LuPt3B (space group P4mm) by DFT-r2SCAN → formation energy per atom -1.0 eV per atom
Y2Hf2N3 (space group C2/m), (3 1 -1) facet by DFT-r2SCAN → E_ad of H using r²SCAN -1.11 eV
cadmium orthoborate (Cd3(BO3)2) (space group P-1) by DFT-r2SCAN → theoretical density 5.61 g cm⁻³, energy relative to competing phases -6 meV per atom, cohesive energy E_c 4.88 eV per atom
Ge2SbTe4 (space group C2/m) by the RPA on formation and cohesion (on r2SCAN's orbitals) → RPA-calculated E_form 0.04 eV per atom, E_coh (RPA) 2.72 eV per atom
CaLaFeVO6 (space group Pc) by DFT-r2SCAN (remark: the magnetic order is undecided) → largest local moment 3.78 μB, volume magnetization μ_0M 0.41 T, magnitude of the spin polarisation of the Fermi-level density of states 100 %, energy by which FM order is favored over the best competing order -86 meV per magnetic atom
ZnC4H2O4·2H2O (space group Cc) by r2SCAN+rVV10 → V/N 9 Å3/atom
La4P3S (space group Cmmm) by r2SCAN+rVV10 → theoretical density 5.22 g cm⁻³, energy relative to competing phases 2 meV per atom, cohesive energy E_c 5.86 eV per atom, D(E_F) 0.24 per eV per atom
Sc3V2Si3 (space group P63/mcm) by DFT-r2SCAN → compression modulus 101 GPa
YPd8Au2 (space group C2/m) by DFT-r2SCAN → V/N 16 Å3/atom
AgCu2PSe4 (space group I-42m) by DFT-r2SCAN → shear modulus 20 GPa, modulus of elasticity 54 GPa
Hf3OsCu2 (space group P-3m1), (20-21) facet by DFT-PBEsol → surface energy 2.2 J/m^2
LaAuAl (space group Pnma) by DFT-r2SCAN → theoretical density 8.67 g cm⁻³, energy relative to competing phases 23 meV per atom, cohesive energy E_c 4.44 eV per atom, D(E_F) 0.81 per eV per atom
Cd3Te2S (space group P3m1), (11-20) surface by r2SCAN+rVV10 → surface energy 0.3 J/m^2
Ba3Pt4Sb4 (space group Immm), (0 1 3) facet by r2SCAN+rVV10 → WF 2.9 eV
Pd5GaAs (space group P4/mmm), (1 1 1) facet by DFT-r2SCAN → WF 4.8 eV
BaSrBi3 (space group Pnna), (1 1 0) facet by r2SCAN+rVV10 → surface energy 0.5 J/m^2